Simulation summary

η-AuSn4(0 0 1) surface (space group #68), 13.0 Å film; DFT-PBEsol; surface formation energy: 0.6 J m-2
stannite-type Cu2ZnGeTe4, lead atom occupying a copper lattice site, 1 in 8; rMS-RPBEl (remark: doubtful: it includes the strain energy of another functional's geometry); substitution energy: 1.1 eV
HfNb2WC4 (space group #8); r2SCAN+SOC; density of states within about 0.4 eV of the Fermi energy: 0.325 states/eV per atom
MgIn2HfO6 (space group #146); DFT-r2SCAN; lattice parameter along the a axis: 5.390 Å; unit-cell edge length c: 14.41 Å
Ga5PAs3Sb (space group #8); DFT-r2SCAN; volume: 23 Å^3/atom
tetragonal Cu2CdGeSe4, tin atom occupying a germanium lattice site, 1 in 8; DFT (LDA); calculated HOMO-LUMO gap: 0.000 eV
La2Rh2In (space group Cmce); SevenNet-l3i5 (machine-learned potential) (remark: doubtful: it relaxed to a cell whose proportions differ from the given one's by over 8%); formation energy from the elements: -0.7 eV per atom
ZrNi4Ag (space group #216), neutral silver-on-nickel antisite defect, 24-atom cell; DFT-HSE06; density of states within about 0.4 eV of the Fermi energy: 0.402 states/eV per atom